Calculated properties

formula & space group & system & functional & remark & result \\
\hline
gaseous ZrCp(NH2) & - & name: amido(cyclopentadienyl)zirconium & binary-encounter-Bethe (BEB) theory on Hartree-Fock orbitals with an ωB97M-V threshold & not checked against measurements; Hartree-Fock's electronic state may differ from DFT's & total electron impact ionisation cross-section at 8 eV 0.884 Å²; total electron impact ionisation cross-section at 10 eV 1.96 Å²; total electron impact ionisation cross-section at 12 eV 3.52 Å²; total electron impact ionisation cross-section at 15 eV 5.62 Å²; total electron impact ionisation cross-section at 20 eV 9.41 Å²; total electron impact ionisation cross-section at 30 eV 14.5 Å² \\
pristine (010) facet of Pnma NiSi (smallest lattice constant b) & - & surface Ni atom (bonded to 4 Si, and to C and Co of the adsorbate; level with the adsorbate-free surface's top heavy atom) beside intact adsorbed CoCp(CO)2, adsorbed at an areal density of 0.89/nm² & r2SCAN ΔSCF on r2SCAN+rVV10 geometries & its lab check passed, but had no case like this; the thin slab distorts; the surface is metastable, as it has a lower form; partly dissociated, with a bond stretched by over 18%; a bond of the surface opens & Ni 2p3/2 binding energy shift relative to the substrate peak -0.22 eV; initial-state contribution to the substrate-referenced nickel 2p3/2 binding-energy shift -0.27 eV; relaxation contribution to the Ni 2p3/2 chemical shift with respect to the substrate peak 0.05 eV \\
slab model of the orthorhombic Pca21 ZrO₂ (111) surface (free-standing, 2 cation layers) & - & polar c axis, OH⁻ groups added to the positive face and H⁺ ions to the negative face, 1 of each per 46 Å² surface cell & HSE06 on r2SCAN+rVV10 geometries & this method missed its lab check; sensitive to the arrangement of H; the k-mesh can miss a band edge & ionization energy from the bulk VBM at the positive polar surface 7.61 eV; bulk-referenced IP on the negative side of the polarization 7.27 eV \\
polar orthorhombic (Pca21) ZrO₂ with Gd on 6.25% of the cation sites and Nb on 6.25% of the cation sites & - & stress-free, single Zr₂₈Gd₂Nb₂O₆₄ special quasirandom structure, collective polarization reversal through the Pbcm intermediate with oxygen crossing the cation planes & r2SCAN+rVV10 & this method missed its lab check; real films switch at far lower fields & intrinsic coercive field for forward switching, from the steepest slope of the energy path 13.3 MV/cm; intrinsic coercive field for backward switching, from the steepest slope of the energy path 13.2 MV/cm \\
hafnium zirconate (HfZrO₄) & #7 & F_O–W_Hf center, chemically ordered alloy, most stable configuration at every charge state & HSE & not checked against measurements & (1+/0) donor level above the valence band 4.45 eV; pressure dependence of the (+1/0) level above EV, d(ET − EV)/dP 35 meV/GPa; pressure coefficient of the energy separation from the (+1/0) level up to the CBM -24 meV/GPa \\
interstitial C at the asymmetric 61.9° grain boundary (1 -5 5)/(-7 -1 1) (Σ17) in bcc Mo & - & site ranked 27 of 64 from the most stable by a learned potential, 0.71 solute atoms per nm² & r²SCAN & not checked against measurements & segregation energy, E_seg = E(segregated) − E(most stable site in bulk Mo) -0.93 eV \\
Br-covered Cu(110) at a coverage of 5.6 Br atoms/nm², starting from the clean surface & - & reaction HBr(g) → Br(surface) + 1/2 H2(g), cell area 0.72 nm² & RPBE//r2SCAN+rVV10 & r2SCAN+rVV10 missed its lab check & integral reaction energy at this coverage, averaged from zero coverage -1.14 eV \\
a-InScO_x (In:Sc = 5:1) & - & - & HSE & a learned potential made the glass; not checked against measurements & share of the highest filled state on In 5 %; share of the highest filled state on Sc 1 %; share of the highest filled state on O 94 % \\
polar Pca2₁ phase of ZrO₂ with 3.12 cat.% Gd and F on 1.56% of anion sites & - & cell and ions relaxed to zero stress, single Zr₃₁GdO₆₃F SQS cell, single-domain state, 1 along the long axis, 3 along P measured from the fluorite phase & HSE & not checked against measurements & e33 -1.39 C m⁻²; e31 -1.99 C m⁻²; e32 -1.77 C m⁻²; e15 -0.32 C m⁻²; e24 0.64 C m⁻² \\
amorphous InGaZnO4 of low density (5.53 g/cm³) & - & In atom (neighbours O at 2.17, 2.17, 2.20, 2.22, 2.29 and 2.31 Å; nearest metal Zn at 3.04 Å; 4.66 Å from the defect) at an O vacancy (charge +1; the missing O was bonded to 1 Ga and 2 Zn; nearest metals Ga at 1.6 Å, Zn at 1.9 Å, Ga at 3.0 Å, Zn at 3.2 Å and Ga at 3.7 Å) & r²SCAN & a learned potential made the glass; this form is never the stable one in HSE06 & local s spin magnetization inside the PAW sphere 0.001 electrons; p-electron spin moment of the atom within its PAW sphere 0.000 electrons; d contribution to the atomic spin moment inside the PAW sphere 0.000 electrons \\
gas-phase dissociative electron attachment e⁻ + Si2Me6 → SiMe2(SiMe3)⁻ + CH3 & - & - & r2SCAN-D4//ωB97X-D3(BJ) & not checked against measurements & Eth (thermochemical, 0 K) 2.46 eV \\
Si(100)-(2×1), with one OH and one H on each dimer, and every OH on the same side of the row & - & C atom (in C4F5; bonded to 2 F and C; 1.1 Å above the adsorbate-free surface's top heavy atom) of reacted hexafluorobutadiene (split into C4F5 (on Si) and F (on Si)), coverage 0.85 per nm² & r2SCAN ΔSCF on r2SCAN+rVV10 geometries & not checked against measurements; other products may be lower & C 1s BE shift due to initial-state effects (ref. C bound to 2 F and C in C₄F₆ vapour) -0.34 eV \\
RP-phase Sr₃Ti₂O₇ co-doped with 1 La at the Sr site and 1 Sc at the Ti site per 2 f.u. & - & lowest arrangement found, stress-free, space group P1, the ideal Ruddlesden-Popper cell's axes a ≤ b & DFT-LDA & not checked against measurements; the cell is polar, so this may be a frozen ferroelectric's response; includes local shifts around the defects & ionic polarization P_ion (nominal charges) 11.3 μC/cm2 \\
SiH₂I₂* on Si-terminated C54-TiSi₂(111) & - & - & rev-vdW-DF2 & a pose with a barely broken bond is lower; some starts fell apart, so it may be short-lived & shortest adsorbate-to-substrate I–Ti bond distance 3.19 Å; longest iodine-silicon bond length in the adsorbate 2.51 Å; d_Si–H of the adsorbed species 1.49 Å \\
low quartz (silicon(IV) oxide) & - & S_O–V_O center, lowest-energy structure on the migration pathway & GGA-PBEsol & a rival form or path lies close; not checked against measurements & defect relaxation volume for q = 0 7.9 Å³ \\
hydrogen-free silicon oxycarbide glass with 9 atomic percent carbon (simulated as Si₄₂C₁₀O₆₄) & - & reaction Si-O + H2O → Si-OH + H-O of one molecule with one Si-O bond, averaged over 3 representative bonds & PBE0-D3(BJ) on r2SCAN+rVV10 geometries & barely checked against measurements; the glass is a bond-switching model; probably about 0.2 eV too low, to judge by coupled cluster on molecules; at some sites the attacked bond doesn't fully break & reaction barrier measured from the free molecule and the empty glass 1.60 eV \\
gas-phase dissociative ionization e⁻ + HfMeF → HfF⁺ + CH3 + 2 e⁻ & - & - & r2SCAN-D4//ωB97X-D3(BJ) & not checked against measurements; the spin-orbit correction may lower a closed shell slightly too much & Eth (thermochemical, 0 K) 9.96 eV \\
dissociative electron attachment to gas-phase AsO(OH) yielding As(OH)⁻ + O & - & - & ωB97M-V//ωB97X-D3(BJ) & not checked against measurements & Eth (thermochemical, 0 K) 4.76 eV \\
zinc-blende gallium monoarsenide & #216 & point defect Kᵢ, atoms exchanged with reservoirs of the pure elements & HSE & a lower state may be missing; not checked against measurements & formation energy (EF = Eg/2) 2.66 eV; lowest-formation-energy charge state at midgap 1 e; E_f(q = +1, EF = E_VBM) 1.98 eV \\
amorphous In-Ga-Zn-O (In:Ga:Zn = 1:3:2) & - & Ga atom (neighbours O at 1.82, 1.85 and 1.86 Å; nearest metal Ga at 3.04 Å; 1.83 Å from the defect) with the most spin in its sphere at an O vacancy holding one H (charge 0; as H on metal; the missing O was bonded to 1 Ga and 3 Zn; nearest metals Zn at 1.4 Å, Ga at 1.8 Å, Ga at 3.2 Å, Zn at 3.4 Å and Ga at 3.6 Å) & HSE06 on r2SCAN geometries & a learned potential made the glass; this form is never the stable one in HSE06 & local s spin magnetization inside the PAW sphere 0.085 electrons; p-electron spin moment of the atom within its PAW sphere 0.106 electrons; d contribution to the atomic spin moment inside the PAW sphere 0.010 electrons \\
one In atom on free-standing monolayer 1H-TaS2 with one S vacancy in the upper face & - & - & RPBE on rev-vdW-DF2 geometries & the same calculation in r2SCAN+rVV10 missed its lab check & transition-state energy for penetration relative to the free atom 2.41 eV; energy of the penetration transition state referenced to the adatom on the pristine sheet 4.99 eV \\
amorphous HfO₂ with 6.7×10¹⁴ OH/cm² & - & reaction BuCCH → C6H9* + H* (by C-H scission; BuCCH = 1-hexyne), supercell area of 1.19 nm² & r2SCAN+rVV10 & this method missed its lab check on barriers; one patch of a glass that a learned potential made & Ea from the adsorbed state 1.02 eV; apparent barrier (transition state vs. separated reactants) 0.02 eV \\
Ru(0001) surface with a 1/4 ML p(2×2) oxygen adlayer in hcp hollow sites & - & Br atom (in Br2Si; bonded to Si, and to Ru of the surface) of reacted SiBr4 (split into Br2Si (on O and Ru) and 2 × Br (on Ru)), adsorbed at an areal density of 0.99/nm² & RPBE ΔSCF on r2SCAN+rVV10 geometries & not checked against measurements; other products may be lower & Br 3d5/2 XPS chemical shift referenced to Br bonded to Si in the free SiBr₄ molecule after addition of the adsorbate-free surface's work function -2.44 eV \\
gaseous AsF & - & name: arsenic monofluoride & binary-encounter-Bethe (BEB) theory on Hartree-Fock orbitals with an ωB97M-V threshold & not checked against measurements & Maxwellian EII rate coefficient at kT_e = 2 eV 2.4e-16 m³/s; Maxwellian EII rate coefficient at kT_e = 3 eV 1.5e-15 m³/s; Maxwellian EII rate coefficient at kT_e = 5 eV 8e-15 m³/s; Maxwellian EII rate coefficient at kT_e = 10 eV 3.6e-14 m³/s \\
atomic N adsorbed on bare Ta(110) & - & coverage 0.81 per nm² & vdW-DF2 & the same calculation in r2SCAN+rVV10 missed its lab check & adsorption energy E_ads (negative = exothermic) -7.75 eV; energy of adsorption from half an isolated N₂ molecule -2.63 eV \\
CH₃CH(CH₃)NCHCHNC(CH)CH₃ adsorbed on CoAl(110) exposing both Al and Co atoms & - & - & rev-vdW-DF2 & - & shortest adsorbate-to-substrate C–Co bond distance 1.97 Å; shortest adsorbate-to-substrate C–Al bond distance 2.27 Å; shortest adsorbate-to-substrate N–Al bond distance 1.90 Å; shortest adsorbate-to-substrate N–Co bond distance 2.01 Å; largest C-C bond length inside the adsorbate 1.53 Å; longest carbon-nitrogen bond length in the adsorbate 1.50 Å \\
wurtzite Al₀.₇₅Sc₀.₂₅N doped with 4.17% In on the cation sites & - & σ = 0, monodomain, single SQS configuration, Al₃₄Sc₁₂In₂N₄₈ & DFT-LDA & not checked against measurements & e33 2.32 C m⁻²; e31 -0.76 C m⁻²; e15 -0.31 C m⁻²; e31,f -2.06 C m⁻² \\
aqueous cleavage of the Si-O bond of SiF3-OSi(CH3)3 (a cluster model of a silylated oxide or low-k film) by HF & - & 3 extra explicit H2O, [etchant] = 1 M, associative pathway & ωB97M-V/SMD//B3LYP-D4 & this method missed its lab check & G_rel of the product complex (25 °C, reference: infinitely separated reactants) 18.4 kJ mol⁻¹ \\
electron-induced loss of a singly charged fluorine cation from gas-phase BFCl leaving neutral BCl and 2 free electrons & - & - & r2SCAN-D4//ωB97X-D3(BJ) & not checked against measurements & Eth (thermochemical, 0 K) 23.30 eV \\
a-In-Zn-O (cation ratio In:Zn = 1:3) & - & H atom (neighbours Zn at 1.77 Å (which has 4 O), Zn at 1.90 Å (4 O), In at 2.10 Å (5 O); nearest O at 2.50 and 2.54 Å) at interstitial H (charge -1; as H on metal; nearest metals Zn at 1.8 Å, Zn at 1.9 Å, In at 2.1 Å, Zn at 2.9 Å and Zn at 3.0 Å) & HSE06 on r2SCAN geometries & such values missed their lab check, which had only other elements; a learned potential made the glass; usually not the lowest form at this charge; the sign means little, as η is near 1 & C_Q(²H) 0.033 MHz; quadrupole asymmetry parameter η 0.94 \\
adsorbate-free NiAl(110) & - & etch step Cl2(g) → 2 Cl (each on 1 Al and 2 Ni) (Cl2 breaking its Cl-Cl bond), cell area 0.92 nm² & RPBE//r2SCAN+rVV10 & not checked against measurements & energy of reaction, separated reactants to product -2.84 eV \\
dissociative electron attachment to gas-phase FeCl₂ yielding FeCl⁻ + Cl & - & - & B2GP-PLYP-D3(BJ)//ωB97X-D3(BJ) & not checked against measurements & Eth (thermochemical, 0 K) 3.12 eV \\